Computed values

Pd4SnPbGe2 (Cc) was studied in PET-OMAD-S (machine-learned potential), where its formation energy equals -0.47 eV per atom. Within PBEsol+D3(BJ), RbHInBP2O9 (P-1) is found to have a formation energy of -2.20 eV per atom. YLaSiGeO7 (P1) was studied in PBE (remark: doubtful: it includes the strain energy of another functional's geometry), where its formation energy equals -2.91 eV per atom. A freestanding sheet of TlGaSeTe (P-3m1) (1 ML) was studied in PBE+D3 (remark: doubtful: it includes the strain energy of another functional's geometry), where its formation energy equals -0.17 eV per atom. Pb2SSe (C2/m) was studied in PBE (remark: doubtful: it includes the strain energy of another functional's geometry), where its formation energy equals -0.53 eV per atom. NbS2 (P-3m1) was studied in PBE+D2 (remark: doubtful: it includes the strain energy of another functional's geometry), where its formation energy equals -1.06 eV per atom. In the lab, NbS2 (phase not stated) shows a formation enthalpy of -356 kJ/mol (298.15 K). Within PBE+D3(BJ), a freestanding sheet of ordered PtS0.5Te0.5 (R3m) (1 ML) is found to have a formation energy of -0.10 eV per atom. Zr2GeSiO8 (Imm2) was studied in PBEsol, where its formation energy equals -2.72 eV per atom. Within PBEsol, Cu2AlInSn2O8 (C2/m) is found to have a formation energy of -1.49 eV per atom. Within PBEsol, Ta2NbWO8 (Pmmm) is found to have a formation energy of -2.48 eV per atom. Al2CS (R-3m) was studied in rev-vdW-DF2, where its formation energy equals -0.50 eV per atom. In4GaAlAs5P (Cm) was studied in PBEsol (remark: doubtful: it includes the strain energy of another functional's geometry), where its formation energy equals -0.24 eV per atom.